Task: estimate the HSE06 ΔSCF on r²SCAN+rVV10 geometries result for a C atom (in C8H19HfN2; bonded to 2 H, N and C; one of 3 alike) of the adsorbed product of the step O-Hf(NEt2)3* → O-Hf(NEt2)(NEtCHMe)* + HNEt2 (earlier: Hf(NEt2)4 binds at O-H and loses NEt2 as HNEt2) on α-cristobalite SiO2(101) with 4.9 single silanols per nm² (coverage 0.61 per nm²) (remark: its lab check passed, but had no case like this; the product may have lower forms).
Answer: C 1s binding energy (referenced to the vacuum level of the adsorbate-free surface, calibrated to one measured line) 290.65 eV